With DFT-r2SCAN, we obtain for N on O's site near the interface of amorphous SiO2 on amorphous InGaZnO4 (3.0 Å into the amorphous InGaZnO4 from interface 1, at a site bonded to 1 Ga + 1 In + 2 Zn) (remark: one site in one model; shallow levels aren't counted; includes a wider rearrangement of the stack; a more oxidized form may be more stable) a stable defect charge at E_F − E_V = 0, with E_V that of a-InGaZnO4 of 5 e and an equilibrium defect charge in the n-type limit, E_F = E_C of amorphous InGaZnO4 of -1 e.